Computed values

1. K2TaNbO6 (space group Imm2, orthorhombic): mBEEF (remark: doubtful: it includes the strain energy of another functional's geometry) formation energy -2.8 eV/atom
2. Mg2Ag3Cd3 (space group P-6m2), +1.6% uniaxial strain along [1-100]: r2SCAN density of states within about 0.2 eV of the Fermi level 0.299 states/eV per atom, energy relative to the unstrained cell 1.172 meV/atom, uniaxial stress, positive in tension 1.319 GPa